DFT results

chalcopyrite GaP0.5As0.5 by DFT (PBEsol) (remark: doubtful: the result may have an error that comes from the set-up or the analysis) → Young's modulus (Hill average) 117.0 GPa, elastic constant C11 109.4 GPa, elastic constant C12 42.19 GPa, elastic constant C13 48.63 GPa